Simulation summary

r²SCAN predicts that the (110) surface plane of zinc blende tin carbide [#216] (8.9-Å-thick slab passivated with hydrogen) has an electron affinity (EA) of 2.60 eV.
PBE+D3(BJ) gives a 2D form of Mo₃SSe₃Te₂ [#8] (1-layer-thick film) (remark: doubtful) an electron affinity (EA) of 3.79 eV.
rSCAN predicts that the (001) surface plane of SiGe [#51] (22.2-Å-thick slab passivated with hydrogen) has an electron affinity (EA) of 3.82 eV.
GGA-PBEsol gives the (100) surface of Cd3SeTe2 [I-4m2] (6.8 Å film) an electron affinity (EA) of 3.95 eV.
GGA-PBE gives the (112̄0) surface plane of HgZnSTe [#160] (4.3 Å slab) an electron affinity (EA) of 3.90 eV.
rSCAN gives a 2D form of 4H-tin disulfide (number of layers: 5) (remark: doubtful) an electron affinity (EA) of 5.44 eV. In the lab, SnS2 (P-3m1) shows an electron affinity of 4.24 eV.
r²SCAN gives the (0001) surface plane of beta-silicon nitride (5.8 Å slab) an electron affinity (EA) of 3.64 eV. Measurements on Si3N4 (amorphous) find an electron affinity of 2.1 eV.
r2SCAN+rVV10 predicts that the (11-20) surface of GaAlNAs [R3m] (5.4 Å film) has an electron affinity (EA) of 4.76 eV.
DFT-LDA predicts that a 2D form of AuAsP₂Se₇ [#5] (1-layer-thick film) (remark: doubtful) has an electron affinity (EA) of 4.58 eV.
GGA-PBEsol gives the (112̄0) surface plane of BAlAsSb [#160] (3.8 Å slab) an electron affinity (EA) of 4.07 eV.
rev-vdW-DF2 predicts that a 2D form of hexagonal gallium telluride [#194] (number of layers: 2) has an electron affinity (EA) of 4.32 eV.
GGA-PBE gives the (10-10) surface of wurtzite AlSb [P63mc] (15.2 Å film) an electron affinity (EA) of 3.83 eV. As measured, AlSb (zincblende, F-43m) has an electron affinity of 3.65 eV.
RPBE gives the neutral Ge_{Te} defect in a sheet of gallium germanium telluride (cell size N_atoms = 24) (remark: doubtful) an electron affinity (EA) of 4.40 eV.
GGA-PBEsol predicts that the (100) surface of ZrO2 [P42/nmc] (9.0 Å film) has an electron affinity (EA) of 2.13 eV. In experiments on ZrO2 (phase not stated), the electron affinity is 2.4 eV.
GGA-PBEsol gives the (112̄0) surface plane of yttrium orthoaluminate [#167] (7.9 Å slab) an electron affinity (EA) of 2.51 eV.
revPBE+D3(BJ) predicts that the (110) surface plane of SnSiO₄ [#141] (9.3 Å slab) has an electron affinity (EA) of 6.23 eV.
GGA-PBE gives the (112̄0) surface plane of Pb₃SSeTe [#156] (6.5 Å slab) an electron affinity (EA) of 3.93 eV.
GGA-PBE gives a 2D form of TiSTe (remark: doubtful) an electron affinity (EA) of 5.03 eV.
HSE06@PBE predicts that the (100) surface plane of rutile-type silica (10.6 Å slab) has an electron affinity (EA) of 3.47 eV. In the lab, SiO2 (phase not stated) shows an electron affinity of 0.9 eV.
WC gives a 2D form of Si₃H [#164] (1-layer-thick film) an electron affinity (EA) of 3.79 eV.
PW91 gives the (0001) surface plane of 4H diamond (carbon) [#194] (16.5-Å-thick slab passivated with hydrogen) an electron affinity (EA) of 0.91 eV.
r²SCAN gives a 2D form of GeSb₂Se₄ [#160] (1-layer-thick film) (remark: doubtful) an electron affinity (EA) of 5.52 eV.
HSE06@PBE predicts that the (112̄0) surface plane of ZnHgMgTe₃ [#156] (4.5 Å slab) has an electron affinity (EA) of 3.12 eV.
r²SCAN gives a neutral Te vacancy (site 2 of 5) in a sheet of BiSb3SeTe5 (20-atom cell) (remark: doubtful) an electron affinity (EA) of 4.39 eV.